Ru5Rh2 (C2/m) by PBEsol -> lowest zone-center optical phonon frequency (negative if imaginary) 137.9 cm-1
Ni2Pt (I4/mmm), (110) facet, 7.5 Å film by PBEsol -> work function Φ 5.29 eV
Mo3NbAs4 (Pm), Ge_As (site 1 of 4), under -1% of biaxial strain in the (001) plane (on the ordered crystal's own axes), 1 in 16 by PBEsol -> substitution energy 0.43 eV
CoPtO2 (R-3m) by LDA+U -> electronic density of states near the Fermi level (within about 0.4 eV) 0.144 states/eV per atom